DFT results

a learned potential, on slabs that it relaxed and DFT didn't run on PrMoN₂ (space group Pnma) finished: mean surface energy of the equilibrium shape, from slabs that a learned potential relaxed and DFT didn't = 1.86 J/m², share of the equilibrium shape on its main form of face, from slabs that a learned potential relaxed and DFT didn't = 23 %, flatness of the equilibrium shape, from slabs that a learned potential relaxed and DFT didn't = 1.03, elongation of the equilibrium shape, from slabs that a learned potential relaxed and DFT didn't = 1.127, sphericity of the equilibrium shape, from slabs that a learned potential relaxed and DFT didn't = 0.95
a learned potential, on slabs that it relaxed and DFT didn't run on InGa₂AlO₆ (space group Pna2₁) finished: mean surface energy of the equilibrium shape, from slabs that a learned potential relaxed and DFT didn't = 1.57 J/m², share of the equilibrium shape on its main form of face, from slabs that a learned potential relaxed and DFT didn't = 35 %, flatness of the equilibrium shape, from slabs that a learned potential relaxed and DFT didn't = 1, elongation of the equilibrium shape, from slabs that a learned potential relaxed and DFT didn't = 1.19, sphericity of the equilibrium shape, from slabs that a learned potential relaxed and DFT didn't = 0.94